First-principles data

## Y-substituted wurtzite GaN (16.7% cation-site substitution), (0001)-oriented film at +3% biaxial strain, single Ga40Y8N48 special quasirandom structure, lowest unconstrained polarization-switching path found for 48 formula units
HSE06 on r2SCAN+rVV10 geometries results
remark: not checked against measurements
polarization reversal barrier: 71.5 meV per formula unit

## hydroxylated monoclinic HfO2(-111), with 2.3 terminal OH and 2.3 bridging OH per nm², C atom (bonded to H, 2 C and Ru; one of 4 alike) of intact adsorbed tricarbonyl(1,3-cyclohexadiene)ruthenium, coverage 0.76 per nm²
HSE06 ΔSCF on r2SCAN+rVV10 geometries results
remark: not checked against measurements
core-level C 1s binding-energy shift (relative to C bonded to H, 2 C and Ru in gaseous Ru(chd)(CO)3, 1.43, 1.51 and 2.22 Å from its heavy neighbours): -0.19 eV

## beta-trisilicon tetranitride, Ti_i, charge 0, spin 1, about Ci symmetry, nucleus: Si with 4 N at 1.72 to 1.76 Å, 2.8 Å from the atom with the most spin, mean of 2 alike
DD-PBE0 on HSE06 geometries results
remark: this charge is never the stable one
spin-up minus spin-down electron count in the atom's Voronoi cell: 0.028 electrons

## GeAsSe in #52, Al_i, μi = μi(pure element) for every species
r2SCAN+rVV10 with HSE06 band edges results
remark: a lower state may be missing; not checked against measurements
ΔHf (EF = E_VBM + Eg/2): 1.45 eV
ground-state defect charge for EF − EV = Eg/2: 1 e

## N_O defect in a-In-Ga-Zn-O with a cation ratio of In:Ga:Zn = 5:1:6, at an O site originally bonded to Zn at 1.97 Å, In at 2.05 Å, In at 2.12 Å, Zn at 2.33 Å, Fermi level at the conduction band minimum, against ½N2 and ½O2
HSE06 (relaxed in HSE06) results
remark: a learned potential made the glass; not checked against measurements, and a related check on crystals missed; one site in one model
E_f (q = +1): 5.20 eV
E_f (q = 0): 4.58 eV
E_f (q = -1): 3.87 eV

## T2-phase Ta5GeB2, r2SCAN lattice parameters and atomic positions
LAK results
ballistic conductance per unit area across the (001) plane: 0.366 ×10¹⁵ S/m²
ballistic conductance per unit area across the (100) plane: 0.406 ×10¹⁵ S/m²
ballistic conductance per unit area across the (110) plane: 0.398 ×10¹⁵ S/m²
ballistic conductance per unit area across the (101) plane: 0.396 ×10¹⁵ S/m²
ballistic conductance per unit area across the (111) plane: 0.397 ×10¹⁵ S/m²

## neutral Ge atom interacting with a neutral As atom in vacuum, lowest-energy spin-unrestricted solution found
scalar-relativistic r2SCAN results
expectation value of S² at a separation of 0.25 Å: 0.75
expectation value of S² at a separation of 0.3 Å: 0.75
expectation value of S² at a separation of 0.35 Å: 0.75
expectation value of S² at a separation of 0.4 Å: 0.75
expectation value of S² at a separation of 0.45 Å: 3.76
expectation value of S² at a separation of 0.5 Å: 0.75

## the reaction SiH2F2* → SiH2F* + F* on Ru/Si-terminated CsCl-type RuSi(110)
r2SCAN+rVV10//rev-vdW-DF2 results
remark: the same calculation in rev-vdW-DF2 missed its lab check; it probably has a faster way to split
forward barrier Ea,fwd, referenced to the adsorbed reactant: 1.32 eV
Ea,app (from the gas-phase reactant): -0.56 eV